First-principles data

| formula | case | method | remark | result |
|---|---|---|---|---|
| bare Ge(100) in the p(2×2) buckled-dimer reconstruction | BCl3 adsorbed, lateral cell area: 1.28 nm² | transition-state theory on HSE06-D3(BJ)//r2SCAN+rVV10 | not checked against measurements; the adsorbed molecule has a nearly broken bond | Arrhenius activation energy of molecular desorption (250 °C) 0.98 eV; log10 of the rate constant of molecular desorption in s⁻¹ (150 °C) 4.2; log10 of the rate constant of molecular desorption in s⁻¹ (250 °C) 6.4; log10 of the rate constant of molecular desorption in s⁻¹ (350 °C) 7.9; log10 of the rate constant of molecular desorption in s⁻¹ (450 °C) 9.0 |
| amorphous Al2O3 with 7.2 OH per nm² | MoCl5 adsorbed on a full inhibitor layer of hexafluoroacetylacetone (enol) (bound by Hhfac + OH* → C5HO2F6* + H2O; 2.7 per nm²), less one molecule per cell,, 1.11 nm² cell | transition-state theory on HSE06-D3(BJ)//r2SCAN+rVV10 | not checked against measurements; one patch of a glass that a learned potential made; the slab has a lower form; with estimated vibrations | Arrhenius activation energy of molecular desorption (400 °C) 0.83 eV; log10 of the rate constant of molecular desorption in s⁻¹ (250 °C) 10.1; log10 of the rate constant of molecular desorption in s⁻¹ (400 °C) 11.9; log10 of the rate constant of molecular desorption in s⁻¹ (550 °C) 13.0 |
| a-TiO2 (OH coverage 4.1 nm⁻²) after Ru(dmbd)(CO)3(g) → Ru(dmbd)(CO)2(ads) + CO(g) | H2 adsorbed, lateral cell area: 1.46 nm² | transition-state theory on optB88-vdW//r2SCAN+rVV10 | not checked against measurements; one patch of a glass that a learned potential made | Arrhenius activation energy of molecular desorption (250 °C) 0.15 eV; log10 of the rate constant of molecular desorption in s⁻¹ (150 °C) 11.7; log10 of the rate constant of molecular desorption in s⁻¹ (250 °C) 12.1; log10 of the rate constant of molecular desorption in s⁻¹ (350 °C) 12.3; log10 of the rate constant of molecular desorption in s⁻¹ (450 °C) 12.4 |
| Ru(0001) surface covered by disordered RuO2 with 3.8 OH/nm² (Ru native-oxide model) | butanethiol adsorbed, lateral cell area: 1.57 nm² | transition-state theory on r2SCAN+rVV10 | not checked against measurements; one patch of a glass that a learned potential made | Arrhenius activation energy of molecular desorption (250 °C) 1.64 eV; log10 of the prefactor of molecular desorption in s⁻¹ (250 °C) 18.8; log10 of the rate constant of molecular desorption in s⁻¹ (150 °C) -0.8; log10 of the rate constant of molecular desorption in s⁻¹ (250 °C) 3.0; log10 of the rate constant of molecular desorption in s⁻¹ (350 °C) 5.5; log10 of the rate constant of molecular desorption in s⁻¹ (450 °C) 7.3 |
| pristine W(110) | (cyclopentadienyl)tris(dimethylamido)hafnium adsorbed on a full inhibitor layer of bis(dimethylamino)dimethylsilane (bound by SiMe2(NMe2)2 → SiC4H12N* + C2H6N*; 1.3 per nm²), less one molecule per cell,, lateral cell area: 1.48 nm² | transition-state theory on rev-vdW-DF2//r2SCAN+rVV10 | not checked against measurements; with estimated vibrations | Arrhenius activation energy of molecular desorption (250 °C) 1.88 eV; log10 of the rate constant of molecular desorption in s⁻¹ (150 °C) 1.6; log10 of the rate constant of molecular desorption in s⁻¹ (250 °C) 5.9; log10 of the rate constant of molecular desorption in s⁻¹ (350 °C) 8.8 |
| Cu2O(100) with a bridging OH density of 5.6 nm⁻², as a model of the native oxide on Cu | HfCl4 adsorbed on a full inhibitor layer of butylphosphonic acid (bound by BuPO3H2 + OH* → PC4H10O3* + H2O; 5.6 per nm²), less one molecule per cell,, lateral cell area: 1.43 nm² | transition-state theory on HSE06-D3(BJ)//r2SCAN+rVV10 | not checked against measurements; the adsorbed precursor has a lower state, perhaps behind a barrier; the reference layer relaxed to a lower form; with estimated vibrations | Arrhenius activation energy of molecular desorption (250 °C) 0.49 eV; log10 of the rate constant of molecular desorption in s⁻¹ (150 °C) 10.6; log10 of the rate constant of molecular desorption in s⁻¹ (250 °C) 11.8; log10 of the rate constant of molecular desorption in s⁻¹ (350 °C) 12.5 |
| pristine Ru(0001) | tetrakis(ethylmethylamido)hafnium adsorbed on a full inhibitor layer of trimethoxy(propyl)silane (bound by Si(nPr)(OMe)3 → SiC6H15O3* + ½ H2; 1.9 per nm²), lateral cell area: 1.57 nm² | transition-state theory on r2SCAN+rVV10 | not checked against measurements; with estimated vibrations | Arrhenius activation energy of molecular desorption (250 °C) 0.79 eV; log10 of the prefactor of molecular desorption in s⁻¹ (250 °C) 20.4; log10 of the rate constant of molecular desorption in s⁻¹ (150 °C) 11.0; log10 of the rate constant of molecular desorption in s⁻¹ (250 °C) 12.8 |
| pristine Mo(110) | Mo(CO)6 adsorbed on a full inhibitor layer of C6H6 (bound by C6H6 → C6H5* + ½ H2; 2.6 per nm²), less one molecule per cell,, lateral cell area: 1.54 nm² | transition-state theory on rev-vdW-DF2//r2SCAN+rVV10 | not checked against measurements; the adsorbed molecule has taken so much charge that it has all but reacted; with estimated vibrations | Arrhenius activation energy of molecular desorption (250 °C) 4.32 eV; log10 of the rate constant of molecular desorption in s⁻¹ (150 °C) -32.3; log10 of the rate constant of molecular desorption in s⁻¹ (250 °C) -22.5; log10 of the rate constant of molecular desorption in s⁻¹ (350 °C) -15.8 |
| amorphous SiO2 with 4.1×10¹⁴ OH/cm² | TiCl4 adsorbed on a full inhibitor layer of acetic acid (bound by AcOH + OH* → C2H3O2* + H2O; 3.4 per nm²), lateral cell area: 1.45 nm² | transition-state theory on optB88-vdW//r2SCAN+rVV10 | not checked against measurements; one patch of a glass that a learned potential made; the slab has a lower form; with estimated vibrations | Arrhenius activation energy of molecular desorption (250 °C) 0.87 eV; log10 of the rate constant of molecular desorption in s⁻¹ (150 °C) 7.3; log10 of the rate constant of molecular desorption in s⁻¹ (250 °C) 9.3; log10 of the rate constant of molecular desorption in s⁻¹ (350 °C) 10.6 |
| amorphous Si3N4, surface groups: 4.3 NH2/nm² + 4.3 NH/nm² | dichlorobis(cyclopentadienyl)hafnium adsorbed on a full inhibitor layer of acetylacetone (enol) (bound by Hacac + NH2* → C5H7O2* + NH3; 3.4 per nm²), lateral cell area: 1.16 nm² | transition-state theory on rev-vdW-DF2//r2SCAN+rVV10 | not checked against measurements; one patch of a glass that a learned potential made; the slab has a lower form; with estimated vibrations | Arrhenius activation energy of molecular desorption (250 °C) 0.58 eV; log10 of the rate constant of molecular desorption in s⁻¹ (150 °C) 10.7; log10 of the rate constant of molecular desorption in s⁻¹ (250 °C) 12.0; log10 of the rate constant of molecular desorption in s⁻¹ (350 °C) 12.9 |
| bare Si(100) in the p(2×2) buckled-dimer reconstruction | SnCl4 adsorbed, lateral cell area: 1.18 nm² | transition-state theory on r2SCAN+rVV10 | a lower, reacted state exists | Arrhenius activation energy of molecular desorption (250 °C) 0.37 eV; log10 of the prefactor of molecular desorption in s⁻¹ (250 °C) 15.6; log10 of the rate constant of molecular desorption in s⁻¹ (150 °C) 11.2; log10 of the rate constant of molecular desorption in s⁻¹ (250 °C) 12.1; log10 of the rate constant of molecular desorption in s⁻¹ (350 °C) 12.6; log10 of the rate constant of molecular desorption in s⁻¹ (450 °C) 13.0 |
| AlN(0001), with NH2 on three in four of the top Al atoms and NH3 on the rest | Hf(NO3)4 adsorbed, 1.00 nm² cell | transition-state theory on HSE06-D3(BJ)//r2SCAN+rVV10 | not checked against measurements; the adsorbed molecule has a nearly broken bond; the polar slab has an unscreened field | Arrhenius activation energy of molecular desorption (250 °C) 0.71 eV; log10 of the rate constant of molecular desorption in s⁻¹ (150 °C) 11.4; log10 of the rate constant of molecular desorption in s⁻¹ (250 °C) 13.0 |
| hydroxylated m-ZrO2(-111) with 4.5 bridging OH/nm² | bis(ethylcyclopentadienyl)ruthenium adsorbed on a full inhibitor layer of butanal (bound by butanal + H* → C4H9O*; 3.0 per nm²), less one molecule per cell,, lateral cell area: 1.33 nm² | transition-state theory on r2SCAN+rVV10 | not checked against measurements; with estimated vibrations | Arrhenius activation energy of molecular desorption (250 °C) 1.03 eV; log10 of the prefactor of molecular desorption in s⁻¹ (250 °C) 18.2; log10 of the rate constant of molecular desorption in s⁻¹ (150 °C) 6.0; log10 of the rate constant of molecular desorption in s⁻¹ (250 °C) 8.3; log10 of the rate constant of molecular desorption in s⁻¹ (350 °C) 9.9 |
| pristine Pt(111) | MoCl5 adsorbed on a full inhibitor layer of 3-hexyne (bound by hexyne → C6H9* + ½ H2; 3.0 per nm²), less one molecule per cell,, lateral cell area: 1.67 nm² | transition-state theory on r2SCAN+rVV10 | not checked against measurements; with estimated vibrations | Arrhenius activation energy of molecular desorption (400 °C) 1.99 eV; log10 of the prefactor of molecular desorption in s⁻¹ (400 °C) 18.2; log10 of the rate constant of molecular desorption in s⁻¹ (250 °C) -1.1; log10 of the rate constant of molecular desorption in s⁻¹ (400 °C) 3.2; log10 of the rate constant of molecular desorption in s⁻¹ (550 °C) 5.9 |
| amorphous HfO2 with 6.7×10¹⁴ OH/cm² | (cyclopentadienyl)tris(dimethylamido)hafnium adsorbed on a full inhibitor layer of pivalic acid (bound by tBuCOOH + OH* → C5H9O2* + H2O; 3.3 per nm²), less one molecule per cell,, lateral cell area: 1.19 nm² | transition-state theory on HSE06-D3(BJ)//r2SCAN+rVV10 | not checked against measurements; one patch of a glass that a learned potential made; with estimated vibrations | Arrhenius activation energy of molecular desorption (250 °C) 1.05 eV; log10 of the rate constant of molecular desorption in s⁻¹ (150 °C) 6.6; log10 of the rate constant of molecular desorption in s⁻¹ (250 °C) 9.0; log10 of the rate constant of molecular desorption in s⁻¹ (350 °C) 10.6 |
| bare TiN(100) | MoF6 adsorbed, 1.16 nm² cell | transition-state theory on r2SCAN+rVV10 | not checked against measurements; a structure isn't fully relaxed | Arrhenius activation energy of molecular desorption (250 °C) 4.86 eV; log10 of the prefactor of molecular desorption in s⁻¹ (250 °C) 18.1; log10 of the rate constant of molecular desorption in s⁻¹ (150 °C) -39.7; log10 of the rate constant of molecular desorption in s⁻¹ (250 °C) -28.6; log10 of the rate constant of molecular desorption in s⁻¹ (350 °C) -21.1; log10 of the rate constant of molecular desorption in s⁻¹ (450 °C) -15.8 |
| model native oxide of W: a-WO3, 4.1 OH nm⁻² | HfCl4 adsorbed on a full inhibitor layer of bis(dimethylamino)dimethylsilane (bound by SiMe2(NMe2)2 + 2 H* → SiC4H13N* + C2H7N; 2.0 per nm²), less one molecule per cell,, lateral cell area: 1.46 nm² | transition-state theory on rev-vdW-DF2//r2SCAN+rVV10 | not checked against measurements; one patch of a glass that a learned potential made; with estimated vibrations | Arrhenius activation energy of molecular desorption (250 °C) 1.74 eV; log10 of the rate constant of molecular desorption in s⁻¹ (150 °C) -2.9; log10 of the rate constant of molecular desorption in s⁻¹ (250 °C) 1.0; log10 of the rate constant of molecular desorption in s⁻¹ (350 °C) 3.7 |
| p(2×2) asymmetric-dimer structure of clean Si0.5Ge0.5(100) | SiH4 adsorbed, lateral cell area: 1.22 nm² | transition-state theory on rev-vdW-DF2//r2SCAN+rVV10 | not checked against measurements; one random arrangement of the alloy | Arrhenius activation energy of molecular desorption (250 °C) 0.25 eV; log10 of the rate constant of molecular desorption in s⁻¹ (150 °C) 11.8; log10 of the rate constant of molecular desorption in s⁻¹ (250 °C) 12.4; log10 of the rate constant of molecular desorption in s⁻¹ (350 °C) 12.8; log10 of the rate constant of molecular desorption in s⁻¹ (450 °C) 13.0 |
| bare Cu(111) | trimethylamine adsorbed, 0.88 nm² cell | transition-state theory on optB88-vdW//r2SCAN+rVV10 | not checked against measurements | Arrhenius activation energy of molecular desorption (250 °C) 0.78 eV; log10 of the rate constant of molecular desorption in s⁻¹ (150 °C) 7.2; log10 of the rate constant of molecular desorption in s⁻¹ (250 °C) 9.0; log10 of the rate constant of molecular desorption in s⁻¹ (350 °C) 10.2; log10 of the rate constant of molecular desorption in s⁻¹ (450 °C) 11.1 |
| amorphous Ta2O5 with 4.7 OH per nm² | bis(acetylacetonato)dioxomolybdenum adsorbed, 1.27 nm² cell | transition-state theory on optB88-vdW//r2SCAN+rVV10 | not checked against measurements; one patch of a glass that a learned potential made; the slab has a lower form | Arrhenius activation energy of molecular desorption (250 °C) 1.99 eV; log10 of the rate constant of molecular desorption in s⁻¹ (150 °C) -2.1; log10 of the rate constant of molecular desorption in s⁻¹ (250 °C) 2.5; log10 of the rate constant of molecular desorption in s⁻¹ (350 °C) 5.5; log10 of the rate constant of molecular desorption in s⁻¹ (450 °C) 7.7 |